Within optB88-vdW, the (11-20) surface of Co5 Ir2 (No. 166) (t_film = 6.5 Å) is found to have a calculated electronic band gap of 0.00 eV.
A neutral S-on-Se antisite in Y2SSeH2 (P-3m1) (54-atom cell) was studied in AM05, where its calculated widest gap in the density of states around EF equals 1.852 eV and its calculated ε(lowest unoccupied) − ε(highest occupied) equals 1.852 eV.
Within TASK, the (001) surface of SrBiBS4 (C2/m) (14.6 Å film) is found to have a valence band maximum below the vacuum level of 6.10 eV.
The (100) surface of Hf1 Mg1 Sc1 (No. 129) (t_film = 7.9 Å) was studied in GGA-PBEsol, where its surface formation energy equals 1.47 J/m^2.
BiSF (Pnma) was studied in LDA, where its calculated minimum vertical band gap equals 1.809 eV.
Ga1 Pt1 Si1 (No. 129) was studied in PET-OMat-S (machine-learned potential), where its elastic constant C44 equals 26.54 GPa, its ν_VRH equals 0.431, its longitudinal sound speed in the polycrystalline material equals 3.677 km/s, its transverse acoustic velocity vT in polycrystalline form equals 1.281 km/s and its Debye temperature (elastic) equals 167.8 K.
An Ag-on-Sc substitution in wolframite-type scandium orthotantalate (Ag doping level: 25%) was studied in mBEEF, where its calculated widest gap in the density of states around EF equals 2.756 eV and its calculated ε(lowest unoccupied) − ε(highest occupied) equals 0.580 eV.
Within LDA, a neutral Ge vacancy (site 1 of 8) in Ge2Si (Cm) (72-atom cell) (remark: doubtful: a label or description may not fit the structure that was computed) is found to have a calculated ε(lowest unoccupied) − ε(highest occupied) of 0.000 eV.
Sn substituting for In in Ag3In (C2/m) (1 in 8) was studied in HSE, where its substitution energy equals 0.33 eV.
Within BEEF-vdW, the (010) surface of Co2 Ga5 La1 (No. 71) (t_film = 10.2 Å) is found to have a work function of 4.20 eV.
Cu1 Ti2 V2 (No. 69) was studied in r²SCAN, where its DOS near EF (about ±0.4 eV) equals 1.171 states/eV per atom.
Within HSE, an In-on-Bi substitution in Ba3 Bi1 O1 (No. 221) (1 out of 8) (remark: doubtful) is found to have a substitution energy of 0.66 eV.
A Hg-on-Cd substitution (site 2 of 2) in Cd2 Ge1 P4 Si1 (No. 82) (1 out of 10) was studied in HSE, where its calculated widest gap in the density of states around EF equals 2.058 eV and its calculated ε(lowest unoccupied) − ε(highest occupied) equals 2.058 eV.
Within HSE12s+SOC, the (100) surface of Ag2 Ca3 (No. 127) (t_film = 8.0 Å) is found to have a work function of 2.90 eV.
Within GGA-PBEsol, Co4Al5Si (P-1) is found to have a DOS near EF (about ±0.4 eV) of 0.579 states/eV per atom.
wurtz-stannite Ag2CdGeS4 was studied in TASK, where its calculated widest gap in the density of states around EF equals 1.859 eV and its calculated ε(lowest unoccupied) − ε(highest occupied) equals 1.859 eV. When Ag2CdGeS4 (orthorhombic, Pna2_1, Pna21) is measured, the band gap is 2.32 eV.